DFT results

Compound	Space group	Case	Functional	Remark	Result
Hf2Fe3Sn (10-10) surface	P63/mmc	8.8 Å film	DFT-HSE06	-	net magnetization 1.09 μB/atom
Ni2Si (dinickel silicide)	-	thin (100)-oriented layer, about 8 Å thick, with Pt for the outermost Ni	HISS	-	DOS within ~0.2 eV of E_F 0.202 states/eV per atom
InGa2Te3	Cm	2D form, 2 layers	r2SCAN+D3(BJ)	-	energy of cleavage 0.27 J/m2
TaPd2	Fmmm	-	r2SCAN+SOC	-	DOS within ~0.4 eV of E_F 0.476 states/eV per atom
Zr2Sn (001) surface	Pnma	9.1 Å film	DFT-HSE06	-	DOS within ~0.2 eV of E_F 0.736 states/eV per atom
ScPdSi	Pnma	-	DFT-PBEsol	-	atomic volume 16.1 A^3/atom
NbPt2 (110) surface	I4/mmm	11.9 Å film	HISS	doubtful: it includes the strain energy of another functional's geometry	surface energy γ 2.01 J/m2
pyrite-type GeN2 (001) surface	-	9.4 Å film	DFT-HSE06	-	average distance from each atom to its closest neighbor 1.613 Å; vertical distance between the film's topmost and bottommost nuclei 7.909 Å; separation of the closest pair of atoms 1.433 Å